Calculated properties

[optPBE-vdW] LuHOSe (P21/m), (100) surface, 5.1 Å film: computed bandgap = 2.38 eV